Computed values

LDA gives 6L WS2 (AbA/BcB/CaC/AbA/CaC/AbA) (sites lettered from the bottom, anions in capitals) (remark: not checked against measurements) a mean electrostatic potential at the atomic positions in layer 2 referenced to that in layer 1 (bottom layer counted first) of -67.1 mV, a mean electrostatic potential at the atomic positions in layer 3 referenced to that in layer 2 (bottom layer counted first) of -79.0 mV, a mean electrostatic potential at the atomic positions in layer 4 referenced to that in layer 3 (bottom layer counted first) of -77.5 mV, a mean electrostatic potential at the atomic positions in layer 5 referenced to that in layer 4 (bottom layer counted first) of 77.0 mV and a mean electrostatic potential at the atomic positions in layer 6 referenced to that in layer 5 (bottom layer counted first) of -90.7 mV.